GaN, complex of a Mn-on-Ga substitution and a Ca-on-Ga substitution (MnGa–CaGa), charge +1, spin 1, about Cs symmetry, nucleus: Ga with 4 N at 1.91 to 2.02 Å, 3.25 Å from the atom with the most spin, mean of 2 alike
functional: HSE06
remark: the isotropic part lacks core polarization
⁶⁹Ga A-tensor eigenvalue of least magnitude: 22.4 MHz
⁶⁹Ga principal hyperfine coupling constant (second largest in magnitude): 22.7 MHz
⁶⁹Ga A-tensor eigenvalue of largest magnitude: 28.7 MHz